Relaxed structures from a DFT study of Pt on Si's site next to Sn on Si's site in Si (Fd-3m)

They can include metastable forms and reference structures, such as a clean host or a free molecule. Learned potentials proposed many of the starting structures, and made any amorphous part.

A periodic cell (PtSi254Sn, charge +1, net moment 1 μB), relaxed in HSE06:
256
Lattice="-10.8781 10.8781 10.8781 10.8781 -10.8781 10.8781 10.8781 10.8781 -10.8781" pbc="T T T"
Si 9.527 12.212 -6.824
Si 12.098 9.428 -6.72
Si 13.594 8.143 -5.43
Si 8.149 8.154 -5.436
Si 10.836 10.878 -5.399
Si 9.517 4.073 -4.075
Si 14.954 4.082 -4.082
Si 6.792 6.796 -4.074
Si 12.231 6.787 -4.07
Si 9.487 9.512 -4.051
Si 6.805 12.234 -4.09
Si 5.439 2.731 -2.715
Si 10.88 2.718 -2.717
Si 16.312 2.722 -2.721
Si 8.163 5.442 -2.721
Si 13.598 5.434 -2.714
Si 2.728 5.452 -2.725
Si 5.438 8.166 -2.72
Si 10.877 8.158 -2.716
Si 2.718 10.88 -2.718
Si 8.143 10.882 -2.705
Si 5.445 13.597 -2.728
Si 14.953 1.362 -1.36
Si 20.378 1.361 -1.359
Si 1.358 4.097 -1.358
Si 6.807 4.084 -1.358
Si 12.237 4.078 -1.356
Si 17.668 4.084 -1.364
Si 4.081 6.81 -1.359
Si 9.52 6.8 -1.356
Si 4.083 12.238 -1.364
Si 1.362 14.953 -1.361
Si 4.084 17.647 -1.387
Si 4.077 1.362 -1.345
Si 6.79 9.522 -1.35
Si 16.308 -0.001 -0.001
Si 8.167 2.723 -0.001
Si 13.597 2.72 0.003
Si 19.019 2.717 -0.005
Si 2.809 2.839 0.018
Si 10.882 5.442 0.001
Si 5.483 5.486 -0.012
Si 2.72 8.168 -0.001
Si 8.174 8.178 -0.001
Si -0.001 10.879 0.003
Si 5.436 10.883 0.006
Si 2.723 13.596 -0.002
Si 5.442 16.31 -0.004
Si 2.71 18.991 -0.038
Pt 1.234 1.484 1.097
Si 14.952 -1.359 1.363
Si 6.814 1.362 1.362
Si 12.237 1.359 1.36
Si 17.666 1.358 1.358
Si 9.525 4.084 1.361
Si 14.954 4.084 1.36
Si 4.151 4.156 1.386
Si 1.361 6.81 1.358
Si 6.826 6.829 1.367
Si 12.24 6.802 1.361
Si 4.079 9.524 1.362
Si 9.528 9.53 1.364
Si 1.361 12.238 1.36
Si 6.801 12.24 1.361
Si 4.084 14.952 1.358
Si 1.357 17.662 1.362
Si 10.878 -2.723 2.722
Sn 2.684 0.036 2.689
Si 8.169 0 2.718
Si 13.595 -0.001 2.72
Si 19.01 -0.011 2.72
Si 0.018 2.703 2.684
Si 10.88 2.722 2.72
Si 16.311 2.72 2.717
Si 5.499 2.77 2.72
Si -2.713 5.432 2.719
Si 13.597 5.443 2.722
Si 2.731 5.466 2.72
Si 8.184 5.463 2.719
Si -0.001 8.165 2.717
Si 5.444 8.17 2.72
Si 10.888 8.169 2.721
Si -2.724 10.878 2.722
Si 2.72 10.881 2.72
Si 8.162 10.883 2.722
Si -0.003 13.595 2.72
Si 5.442 13.597 2.722
Si 2.719 16.306 2.718
Si -0.051 18.977 2.72
Si 9.517 -4.08 4.082
Si 14.95 -4.083 4.082
Si 6.799 -1.353 4.071
Si 12.236 -1.36 4.08
Si 17.66 -1.368 4.088
Si 9.524 1.362 4.08
Si 14.954 1.358 4.076
Si 1.385 4.072 4.055
Si 6.839 4.115 4.091
Si 12.239 4.083 4.081
Si 17.678 4.076 4.071
Si -1.356 6.798 4.071
Si 4.088 6.816 4.088
Si 9.534 6.814 4.084
Si -4.081 9.517 4.082
Si 1.361 9.522 4.076
Si 6.802 9.526 4.082
Si -1.363 12.236 4.081
Si 4.079 12.24 4.08
Si 1.357 14.952 4.08
Si -1.396 17.636 4.091
Si 4.072 17.676 4.071
Si 4.169 1.5 4.158
Si 5.437 -5.435 5.437
Si 10.876 -5.441 5.445
Si 16.314 -5.44 5.44
Si 8.155 -2.718 5.437
Si 13.596 -2.718 5.44
Si 5.454 0.003 5.448
Si 10.879 0 5.44
Si 16.309 0.001 5.44
Si -2.71 2.72 5.421
Si 8.17 2.723 5.443
Si 13.595 2.715 5.434
Si -5.437 5.437 5.435
Si -0.001 5.43 5.422
Si 5.444 5.449 5.443
Si 10.88 5.443 5.442
Si -2.718 8.156 5.435
Si 2.719 8.166 5.44
Si 8.159 8.162 5.439
Si -5.443 10.877 5.446
Si 0.005 10.88 5.434
Si 5.437 10.879 5.44
Si -2.724 13.596 5.443
Si 2.719 13.597 5.44
Si -0.003 16.306 5.443
Si 2.72 2.761 5.479
Si 9.52 -6.801 6.81
Si 14.954 -6.798 6.8
Si 6.796 -4.077 6.796
Si 12.233 -4.074 6.798
Si 4.071 -1.351 6.792
Si 9.516 -1.357 6.796
Si 14.953 -1.357 6.801
Si 1.361 1.358 6.801
Si 6.81 1.367 6.808
Si 12.238 1.36 6.799
Si -1.354 4.074 6.788
Si 4.086 4.11 6.827
Si 9.525 4.08 6.803
Si 14.961 4.069 6.785
Si -4.077 6.796 6.793
Si 1.364 6.793 6.789
Si 6.802 6.805 6.804
Si 12.242 6.801 6.803
Si -6.803 9.522 6.812
Si -1.349 9.515 6.785
Si 4.077 9.523 6.801
Si 9.518 9.521 6.799
Si -4.082 12.234 6.804
Si 1.36 12.238 6.799
Si 6.793 12.242 6.798
Si 13.597 5.42 8.142
Si -2.701 10.878 8.142
Si 10.883 -8.164 8.173
Si 8.156 -5.437 8.16
Si 5.435 -2.716 8.152
Si 10.876 -2.714 8.157
Si 2.718 0.001 8.162
Si 8.163 -0.001 8.164
Si 0 2.72 8.157
Si 5.439 2.72 8.162
Si 10.88 2.717 8.161
Si -2.717 5.436 8.151
Si 8.156 5.434 8.157
Si 2.715 5.455 8.174
Si -5.437 8.156 8.156
Si 0 8.153 8.15
Si 5.432 8.159 8.158
Si 10.866 8.157 8.162
Si -8.169 10.888 8.174
Si 2.717 10.88 8.16
Si 8.146 10.869 8.153
Si 4.077 -4.075 9.515
Si 9.513 -4.07 9.514
Si 1.359 -1.359 9.52
Si 6.794 -1.357 9.515
Si 12.235 -1.356 9.518
Si -1.36 1.361 9.519
Si 4.078 1.36 9.52
Si 9.52 1.36 9.522
Si -4.074 4.075 9.512
Si 1.358 4.079 9.519
Si 6.797 4.078 9.522
Si -1.356 6.793 9.513
Si 4.075 6.807 9.529
Si 9.514 6.79 9.52
Si -9.521 9.519 9.532
Si -4.05 9.514 9.491
Si 1.36 9.514 9.514
Si 6.787 9.516 9.519
Si -1.356 12.235 9.518
Si -5.393 10.887 10.84
Si 5.435 -5.436 10.876
Si 10.88 -5.422 10.873
Si 2.72 -2.718 10.878
Si 8.155 -2.715 10.876
Si 0.004 0.005 10.878
Si 5.437 -0.001 10.878
Si -2.718 2.72 10.879
Si 2.714 2.716 10.878
Si 8.156 2.716 10.88
Si 0 5.437 10.879
Si 5.42 5.423 10.877
Si 10.875 5.43 10.877
Si 8.112 8.114 10.866
Si -2.713 8.156 10.874
Si 2.714 8.162 10.884
Si 10.759 10.787 10.895
Si 0.001 10.875 10.876
Si -6.714 9.433 12.099
Si 9.524 -6.804 12.206
Si 6.803 -4.084 12.233
Si 4.082 -1.363 12.238
Si 9.514 -1.357 12.238
Si 1.361 1.358 12.241
Si 6.795 1.358 12.239
Si -1.357 4.076 12.238
Si 4.067 4.069 12.242
Si 9.514 4.073 12.239
Si -4.068 6.787 12.23
Si 1.358 6.797 12.24
Si 6.769 6.771 12.245
Si -1.355 9.514 12.236
Si 9.441 9.446 12.264
Si 5.443 -2.724 13.6
Si 2.722 -0.003 13.6
Si 0.002 2.718 13.601
Si 5.429 2.71 13.599
Si -2.714 5.433 13.6
Si 2.714 5.436 13.6
Si 8.135 5.413 13.597
Si -5.427 8.146 13.596
Si 5.428 8.153 13.599
Si 4.08 -4.077 14.96
Si 1.364 -1.355 14.962
Si -1.36 1.363 14.962
Si 4.075 1.355 14.962
Si -4.079 4.081 14.96
Si 1.356 4.079 14.962
Si 6.783 4.064 14.962
Si 2.721 -2.715 16.324
Si 0 0.002 16.32
Si -2.718 2.722 16.323
Si 2.717 2.719 16.32
Si 1.357 1.362 17.682

A periodic cell (PtSi254Sn), relaxed in HSE06:
256
Lattice="-10.8781 10.8781 10.8781 10.8781 -10.8781 10.8781 10.8781 10.8781 -10.8781" pbc="T T T"
Si 9.546 9.575 -9.497
Si 12.103 9.467 -6.725
Si 9.383 12.218 -6.669
Si 10.879 5.441 -5.441
Si 8.148 8.156 -5.434
Si 13.585 8.166 -5.433
Si 10.816 10.877 -5.375
Si 8.075 13.613 -5.357
Si 14.956 4.085 -4.085
Si 6.793 6.795 -4.077
Si 12.234 6.798 -4.073
Si 9.481 9.506 -4.034
Si 6.743 12.234 -4.027
Si 16.314 2.724 -2.723
Si 8.168 5.443 -2.724
Si 13.597 5.438 -2.718
Si 5.435 8.158 -2.718
Si 10.875 8.155 -2.706
Si 2.711 10.873 -2.713
Si 8.131 10.879 -2.69
Si 5.402 13.6 -2.686
Si 1.394 4.058 -1.374
Si 6.813 4.081 -1.37
Si 12.238 4.078 -1.361
Si 17.671 4.08 -1.361
Si 4.08 6.795 -1.362
Si 9.52 6.795 -1.352
Si 1.356 9.508 -1.357
Si 9.513 12.239 -1.353
Si 1.356 14.962 -1.357
Si 6.793 14.956 -1.354
Si 4.083 17.655 -1.388
Si 6.783 9.514 -1.342
Si 4.056 12.233 -1.338
Si 2.849 2.623 -0.168
Si 10.881 0.002 -0.003
Si 16.314 0.005 0
Si 8.167 2.722 -0.004
Si 13.597 2.718 -0.003
Si 0.014 5.388 0.014
Si 5.438 5.43 -0.009
Si 10.88 5.436 0.003
Si 2.715 8.145 0.002
Si 8.155 8.155 0.004
Si 0.002 10.873 0.002
Si 5.425 10.874 0.013
Si 2.708 13.602 0.009
Si 8.154 13.597 0.005
Si 0.001 16.329 0.001
Si 2.722 19.011 -0.045
Si 0.071 0.101 0.075
Pt 1.239 1.74 1.238
Si 4.067 4.039 1.318
Si 9.524 -1.358 1.358
Si 14.955 -1.354 1.36
Si 6.811 1.358 1.354
Si 12.238 1.363 1.36
Si 17.669 1.362 1.364
Si -1.377 4.06 1.393
Si 9.522 4.08 1.363
Si 14.954 4.08 1.356
Si 1.357 6.776 1.357
Si 6.797 6.792 1.359
Si 12.238 6.8 1.36
Si -1.357 9.508 1.355
Si 4.073 9.507 1.366
Si 9.515 9.519 1.361
Si 1.362 12.234 1.362
Si 6.793 12.236 1.363
Si -1.358 14.962 1.356
Si 4.077 14.961 1.361
Si 1.361 17.69 1.361
Sn 2.642 0.077 2.638
Si 10.879 -2.719 2.719
Si 16.307 -2.72 2.718
Si 8.168 0.005 2.718
Si 13.595 0.002 2.719
Si 19.009 0 2.742
Si 10.88 2.723 2.726
Si 16.309 2.722 2.722
Si 5.476 2.761 2.702
Si 2.7 5.384 2.699
Si 13.595 5.437 2.717
Si 8.176 5.456 2.721
Si 0.002 8.145 2.715
Si 5.43 8.141 2.722
Si 10.882 8.166 2.718
Si -2.713 10.873 2.711
Si 2.723 10.874 2.723
Si 8.152 10.874 2.721
Si 0.009 13.602 2.708
Si 5.436 13.6 2.721
Si 2.717 16.324 2.717
Si -0.045 19.011 2.722
Si -0.172 2.622 2.844
Si 4.069 -4.06 4.069
Si 9.515 -4.075 4.077
Si 12.236 -1.358 4.078
Si 17.656 -1.368 4.088
Si 6.796 -1.347 4.071
Si 9.523 1.361 4.086
Si 14.951 1.359 4.08
Si 4.149 1.496 4.148
Si 1.318 4.036 4.064
Si 6.823 4.103 4.078
Si 12.237 4.086 4.086
Si 17.661 4.082 4.087
Si -1.363 6.795 4.079
Si 4.063 6.763 4.063
Si 9.528 6.814 4.084
Si 14.952 6.798 4.074
Si 1.366 9.507 4.072
Si 6.793 9.51 4.08
Si -1.338 12.233 4.056
Si 4.084 12.237 4.084
Si 9.512 12.237 4.078
Si 1.361 14.961 4.076
Si -1.388 17.655 4.083
Si 5.433 -5.425 5.432
Si 10.875 -5.436 5.435
Si 8.152 -2.715 5.436
Si 13.595 -2.718 5.435
Si 5.443 0.01 5.443
Si 10.877 -0.004 5.445
Si 16.303 0 5.449
Si 8.164 2.727 5.442
Si 13.592 2.715 5.438
Si -0.009 5.428 5.436
Si 5.44 5.439 5.439
Si 16.306 5.442 5.44
Si 10.88 5.453 5.449
Si 2.722 8.141 5.43
Si -2.717 8.158 5.435
Si 8.162 8.166 5.446
Si 0.014 10.874 5.425
Si 5.446 10.876 5.446
Si -2.686 13.6 5.402
Si 2.721 13.6 5.436
Si 2.701 2.76 5.474
Si -4.026 12.234 6.743
Si 6.798 -4.077 6.798
Si 12.238 -4.079 6.791
Si 9.518 -1.367 6.804
Si 14.948 -1.363 6.803
Si 4.072 -1.347 6.796
Si 1.354 1.358 6.81
Si 6.806 1.367 6.806
Si 12.235 1.358 6.804
Si -1.37 4.081 6.812
Si 4.078 4.102 6.822
Si 9.521 4.089 6.805
Si 14.949 4.072 6.795
Si -4.077 6.795 6.793
Si 1.359 6.791 6.795
Si 6.8 6.804 6.8
Si 12.238 6.82 6.812
Si -1.341 9.514 6.782
Si 4.08 9.51 6.793
Si 9.524 9.53 6.806
Si 1.363 12.236 6.793
Si 6.809 12.242 6.809
Si -1.353 14.956 6.793
Si 10.889 -8.149 8.149
Si 13.604 -5.435 8.145
Si 13.592 5.43 8.145
Si -5.433 8.156 8.148
Si -2.69 10.879 8.13
Si -5.357 13.613 8.075
Si 8.158 -5.443 8.158
Si 5.436 -2.715 8.152
Si 10.875 -2.735 8.165
Si 2.718 0.005 8.167
Si 8.163 -0.002 8.162
Si -0.004 2.722 8.166
Si 5.442 2.727 8.163
Si 10.877 2.722 8.162
Si -2.723 5.443 8.167
Si 2.721 5.456 8.175
Si 8.165 5.454 8.165
Si 0.004 8.154 8.154
Si 5.446 8.166 8.162
Si 10.889 8.196 8.181
Si 2.721 10.874 8.151
Si 8.179 10.889 8.179
Si 0.005 13.597 8.153
Si -6.668 12.218 9.384
Si 9.543 -9.483 9.544
Si 4.077 -4.075 9.515
Si 9.531 -4.112 9.531
Si 1.359 -1.358 9.523
Si 6.804 -1.367 9.517
Si 4.086 1.361 9.522
Si 9.521 1.359 9.521
Si 1.364 4.08 9.522
Si 6.805 4.089 9.521
Si -1.352 6.795 9.519
Si 4.084 6.813 9.527
Si 9.526 6.824 9.526
Si -4.033 9.505 9.481
Si 1.361 9.518 9.515
Si 6.806 9.53 9.524
Si -9.498 9.576 9.548
Si -1.353 12.239 9.513
Si 4.077 12.237 9.512
Si -5.374 10.877 10.816
Si 8.148 -8.148 10.888
Si 5.435 -5.436 10.875
Si 2.719 -2.718 10.879
Si 8.165 -2.735 10.875
Si -0.002 0.002 10.881
Si 5.445 -0.004 10.877
Si 2.726 2.722 10.879
Si 8.162 2.722 10.877
Si -5.441 5.441 10.879
Si 0.003 5.436 10.88
Si 5.449 5.453 10.88
Si -2.705 8.155 10.875
Si 2.718 8.165 10.882
Si 8.18 8.195 10.889
Si -6.722 9.465 12.102
Si 6.79 -4.078 12.237
Si 4.078 -1.357 12.236
Si 1.361 1.363 12.237
Si 6.804 1.358 12.235
Si -1.36 4.078 12.238
Si 4.086 4.086 12.237
Si -4.072 6.797 12.234
Si 1.36 6.799 12.238
Si 6.811 6.819 12.238
Si 8.143 -5.433 13.604
Si 5.435 -2.718 13.595
Si 2.719 0.002 13.595
Si -0.003 2.718 13.597
Si 5.438 2.715 13.592
Si -2.717 5.438 13.597
Si 2.717 5.437 13.596
Si 8.145 5.43 13.591
Si -5.431 8.165 13.586
Si 6.803 -1.363 14.948
Si 6.795 4.072 14.949
Si 1.36 -1.354 14.955
Si 4.08 1.359 14.952
Si -4.085 4.085 14.956
Si 1.356 4.079 14.954
Si 4.074 6.798 14.953
Si 2.718 -2.72 16.308
Si 0 0.006 16.314
Si 5.448 0 16.303
Si -2.723 2.724 16.315
Si 2.722 2.721 16.31
Si 5.44 5.442 16.306
Si 4.088 -1.368 17.657
Si 1.365 1.362 17.67
Si -1.36 4.08 17.672
Si 4.087 4.082 17.662
Si 2.742 0 19.01

A periodic cell (PtSi254Sn, charge -1, net moment 1 μB), relaxed in HSE06:
256
Lattice="-10.8781 10.8781 10.8781 10.8781 -10.8781 10.8781 10.8781 10.8781 -10.8781" pbc="T T T"
Si 9.521 9.521 -9.519
Si 10.879 8.16 -8.158
Si 8.158 10.878 -8.16
Si 9.518 6.802 -6.801
Si 6.801 14.947 -6.795
Si 8.146 8.157 -5.449
Si 13.598 8.154 -5.441
Si 8.16 13.592 -5.441
Si 5.447 16.278 -5.406
Si 6.794 6.797 -4.08
Si 12.233 6.797 -4.084
Si 4.081 9.516 -4.074
Si 9.499 9.519 -4.097
Si 6.79 12.234 -4.086
Si 4.078 14.932 -4.053
Si 5.435 2.72 -2.722
Si 2.72 5.439 -2.719
Si 8.155 5.44 -2.718
Si 13.593 5.429 -2.729
Si 5.445 8.16 -2.712
Si 10.853 8.159 -2.746
Si 2.72 10.875 -2.714
Si 8.148 10.88 -2.732
Si 5.442 13.582 -2.705
Si 2.72 16.273 -2.673
Si 4.075 1.36 -1.361
Si 9.517 1.357 -1.357
Si 6.794 4.078 -1.361
Si 12.233 4.074 -1.361
Si 4.079 6.799 -1.359
Si 9.517 6.799 -1.359
Si 14.939 6.794 -1.364
Si 1.357 9.517 -1.357
Si 6.812 9.516 -1.352
Si 12.189 9.531 -1.396
Si 9.507 12.238 -1.379
Si 4.08 17.671 -1.352
Si 4.083 12.226 -1.347
Si 1.359 14.929 -1.328
Si 13.463 8.089 -0.068
Si 0 0.003 -0.001
Si 5.433 -0.001 -0.001
Si 10.879 0 0.002
Si 16.316 0 0.001
Si 2.719 2.725 -0.002
Si 8.146 2.708 -0.001
Si 13.598 2.717 -0.004
Si 5.445 5.446 0.002
Si 10.853 5.411 0.001
Si 16.304 5.448 0.009
Si 2.721 8.16 0.002
Si 8.19 8.175 0.017
Si -0.004 10.876 0.003
Si 5.45 10.874 0.008
Si 2.723 13.579 0.021
Si 0.008 16.323 0.006
Si 4.077 -1.36 1.361
Si 9.521 -1.361 1.363
Si 14.956 -1.359 1.36
Si 1.36 1.363 1.358
Si 6.791 1.352 1.361
Si 12.238 1.359 1.359
Si 17.677 1.36 1.359
Si -1.361 4.08 1.361
Si 4.081 4.084 1.358
Si 9.499 4.06 1.361
Si 14.952 4.075 1.363
Si 1.357 6.801 1.359
Si 6.812 6.806 1.358
Si 12.189 6.761 1.373
Si 4.084 9.518 1.36
Si 9.572 9.534 1.376
Si 1.356 12.229 1.37
Si 6.814 12.236 1.365
Si -1.349 14.974 1.365
Si 4.085 14.952 1.366
Si 1.366 17.68 1.363
Si 5.437 -2.719 2.72
Si 10.878 -2.721 2.723
Si 16.311 -2.721 2.719
Si 2.716 -0.001 2.719
Si 8.158 -0.002 2.72
Si 13.594 -0.001 2.719
Si 0 2.721 2.718
Si 5.431 2.714 2.718
Si 10.878 2.717 2.719
Si 16.316 2.716 2.72
Si -2.722 5.437 2.722
Si 2.72 5.444 2.717
Si 8.147 5.425 2.722
Si 13.598 5.435 2.724
Si -0.004 8.161 2.718
Si 5.45 8.166 2.716
Si 2.723 10.877 2.72
Si 8.184 10.878 2.72
Si -0.004 13.596 2.723
Si 5.45 13.596 2.723
Si -2.721 16.322 2.722
Si 2.722 16.314 2.722
Si 10.89 8.144 2.765
Si 9.518 -4.082 4.084
Si 14.953 -4.081 4.08
Si 1.36 -1.361 4.079
Si 6.799 -1.361 4.08
Si 12.238 -1.362 4.083
Si 17.669 -1.359 4.073
Si -1.357 1.358 4.078
Si 4.074 1.358 4.079
Si 9.521 1.357 4.078
Si 14.952 1.358 4.078
Si 1.36 4.083 4.076
Si 6.79 4.072 4.076
Si 12.236 4.076 4.084
Si 14.955 6.748 4.141
Si -1.363 6.802 4.08
Si 4.083 6.811 4.068
Si 9.506 6.778 4.08
Si -4.059 9.525 4.131
Si 1.356 9.528 4.072
Si 6.814 9.523 4.077
Si -1.37 12.239 4.081
Si 4.086 12.236 4.078
Si 1.359 14.954 4.079
Si 12.306 9.386 4.171
Si 5.447 -5.443 5.441
Si 16.314 -5.442 5.44
Si 8.156 -2.721 5.443
Si 13.597 -2.721 5.445
Si 0 -0.001 5.438
Si 5.438 -0.001 5.437
Si 10.878 -0.002 5.441
Si 16.31 -0.002 5.435
Si 2.718 2.723 5.435
Si 8.16 2.717 5.434
Si 13.596 2.715 5.443
Si 0 5.444 5.433
Si 10.873 5.429 5.448
Si 5.442 5.453 5.424
Si 2.723 8.179 5.421
Si 8.165 8.156 5.44
Si 10.914 10.839 5.43
Si -0.004 10.881 5.438
Si 5.451 10.881 5.438
Si -2.732 13.598 5.44
Si 2.721 13.593 5.435
Si -0.004 16.314 5.436
Si 13.599 8.064 5.541
Si -2.701 8.159 5.464
Si 9.524 -6.8 6.798
Si 6.793 -4.075 6.809
Si 12.233 -4.082 6.802
Si 4.074 -1.357 6.796
Si 9.516 -1.359 6.8
Si 1.358 1.364 6.797
Si 6.8 1.363 6.79
Si 12.238 1.355 6.803
Si -1.362 4.082 6.792
Si 4.078 4.105 6.775
Si 9.516 4.072 6.803
Si -4.078 6.795 6.808
Si 1.359 6.83 6.771
Si 6.8 6.803 6.797
Si -6.796 9.509 6.805
Si -1.349 9.523 6.815
Si 4.085 9.524 6.794
Si 9.524 9.518 6.8
Si -4.085 12.232 6.802
Si 1.359 12.237 6.796
Si 6.815 12.242 6.794
Si -1.366 14.955 6.797
Si 4.081 14.951 6.793
Si 12.23 6.733 6.865
Si -0.005 2.728 8.15
Si 5.446 2.752 8.121
Si 2.72 5.485 8.116
Si 8.158 -5.439 8.159
Si 5.426 -2.711 8.169
Si 10.872 -2.721 8.163
Si 2.719 0.004 8.156
Si 8.155 0.002 8.158
Si 10.878 2.713 8.165
Si -2.718 5.438 8.163
Si 8.161 5.443 8.158
Si -5.438 8.158 8.167
Si 0.008 8.164 8.164
Si 5.441 8.163 8.157
Si 10.877 8.153 8.167
Si -8.158 10.875 8.156
Si -2.721 10.88 8.164
Si 2.722 10.88 8.156
Si 8.162 10.875 8.161
Si -0.004 13.594 8.156
Si 5.447 13.599 8.155
Si 9.518 -9.515 9.516
Si 6.793 -6.789 9.523
Si 12.233 -6.796 9.516
Si 9.502 -4.072 9.527
Si 6.783 -1.341 9.524
Si 4.076 1.421 9.469
Si 9.515 1.36 9.522
Si -4.078 4.077 9.523
Si 1.352 4.145 9.454
Si 6.8 4.088 9.516
Si -1.361 6.805 9.52
Si 4.08 6.806 9.513
Si 9.518 6.8 9.525
Si -9.518 9.519 9.519
Si -4.079 9.518 9.524
Si 1.366 9.521 9.522
Si 6.799 9.521 9.52
Si 4.084 12.239 9.514
Si 5.476 0.129 10.826
Si 2.72 2.82 10.785
Si 8.156 -8.156 10.877
Si 10.872 -5.435 10.877
Si 8.136 -2.708 10.891
Si 0.012 0.045 10.866
Si -2.713 2.72 10.876
Si 8.177 2.744 10.879
Si -5.437 5.437 10.883
Si -0.002 5.447 10.873
Si 5.44 5.447 10.878
Si -8.158 8.16 10.879
Si -2.72 8.162 10.882
Si 2.72 8.159 10.88
Si 8.158 8.162 10.882
Si 1.427 1.452 12.11
Si 9.51 -1.355 12.243
Si 6.819 1.411 12.246
Si -1.356 4.082 12.238
Si 4.082 4.086 12.23
Si -4.079 6.8 12.241
Si 1.36 6.799 12.239
Si 6.8 6.804 12.238
Si 6.784 -4.075 12.258
Sn 3.947 -1.264 12.337
Si 8.145 0.001 13.599
Si 0.034 2.712 13.559
Si 5.418 2.718 13.614
Si -2.718 5.442 13.595
Si 2.72 5.437 13.596
Si 5.477 -2.774 13.728
Pt 2.381 0.167 13.767
Si -1.307 1.346 14.943
Si 4.044 1.316 14.913
Si 1.363 4.068 14.95
Si -4.063 4.074 14.962
Si 6.793 4.083 14.952
Si -6.795 6.794 14.959
Si 5.417 0.016 16.315
Si -2.687 2.705 16.303
Si 2.728 2.703 16.301
Si 0.007 5.432 16.311
Si 1.364 1.352 17.666
Si 4.072 4.074 17.672
Si 0.007 2.713 19.03
